Calculated properties

With HSE06 (VASP, on relaxed structures, arrangements: 3, fock grid: Normal, test path: True), we obtain for Ge hopping along O-Si⁴⁺-O in amorphous SiO2, model A (around 79: Si-O-Si 137° and 138°) an activation barrier Ea for the diffusion jump of 1.35 eV.
With r2SCAN (VASP, relaxed, arrangements: 3, mesh: 3, test path: True), we obtain for the Si jump around site 12 (Si-O-Si bond angles of 133° and 130°) along O-Si⁴⁺-O in Si(111)/SiO2 interface model A an activation barrier Ea for the diffusion jump of 0 eV.